DFT results

Ag2 Se2 Sr1 (space group P-3m1) / DFT-r2SCAN / ρ 6.17 g cm⁻³ / energy above the convex hull of competing phases 1 meV per atom / cohesion energy 3.55 eV per atom
Ru2 Ta1 (space group Pnma) / r²SCAN+rVV10 / ρ 14.23 g cm⁻³ / energy above the convex hull of competing phases 41 meV per atom / cohesion energy 7.55 eV per atom / density of states at the Fermi level 0.61 per eV per atom
Hf5C4N (space group C2/m) / DFT-r2SCAN / ρ 12.86 g cm⁻³ / energy above the convex hull of competing phases 1 meV per atom / cohesion energy 8.01 eV per atom / density of states at the Fermi level 0.14 per eV per atom
In1 N4 Nb3 (space group Pm-3m) / DFT-r2SCAN / ρ 8.24 g cm⁻³ / energy above the convex hull of competing phases 485 meV per atom / cohesion energy 5.69 eV per atom / density of states at the Fermi level 0.52 per eV per atom
Au4 Na1 Sr2 (space group R-3m) / DFT-r2SCAN / ρ 9.29 g cm⁻³ / cohesion energy 3.28 eV per atom / density of states at the Fermi level 0.41 per eV per atom
Y3NiSn2 (space group Pnma) / r²SCAN+rVV10 / ρ 6.19 g cm⁻³ / energy above the convex hull of competing phases 12 meV per atom / cohesion energy 4.93 eV per atom / density of states at the Fermi level 0.50 per eV per atom
Bi1 Gd1 Na1 (space group I4/mmm) / r²SCAN+rVV10 / ρ 6.57 g cm⁻³ / energy above the convex hull of competing phases 175 meV per atom / cohesion energy 3.23 eV per atom / density of states at the Fermi level 0.32 per eV per atom
Ga1 La1 Te2 (space group R-3m) / DFT-r2SCAN / ρ 5.54 g cm⁻³ / energy above the convex hull of competing phases 143 meV per atom / cohesion energy 3.97 eV per atom
YNb3O9 (space group Pmc21) / DFT-r2SCAN / ρ 4.97 g cm⁻³ / energy above the convex hull of competing phases 61 meV per atom / cohesion energy 6.86 eV per atom
O4 W1 Y1 (space group Cmmm) / r²SCAN+U / ρ 7.13 g cm⁻³ / energy above the convex hull of competing phases 74 meV per atom
half-Heusler ZrIrAs / DFT-r2SCAN / ρ 10.37 g cm⁻³ / energy above the convex hull of competing phases -44 meV per atom / cohesion energy 6.29 eV per atom
lepidocrocite (FeO2H) (space group Cmcm) / r²SCAN+U / ρ 4.19 g cm⁻³ / energy above the convex hull of competing phases 60 meV per atom [observed: density = 3950 kg/m³ (lepidocrocite, γ)]
Sc4In2O (space group I4/mmm) / DFT-r2SCAN / ρ 4.93 g cm⁻³ / energy above the convex hull of competing phases 54 meV per atom / cohesion energy 4.65 eV per atom / density of states at the Fermi level 0.19 per eV per atom
FeGa3 (space group P42/mnm) / DFT-r2SCAN / ρ 7.08 g cm⁻³ / energy above the convex hull of competing phases -18 meV per atom / cohesion energy 3.40 eV per atom
Al1 P1 S1 Zn1 (space group R3m) / DFT-r2SCAN / ρ 3.22 g cm⁻³ / energy above the convex hull of competing phases -8 meV per atom / cohesion energy 3.72 eV per atom
Ge1 In1 Se1 (space group R-3m) / r²SCAN+rVV10 / ρ 5.40 g cm⁻³ / energy above the convex hull of competing phases 6 meV per atom / cohesion energy 3.56 eV per atom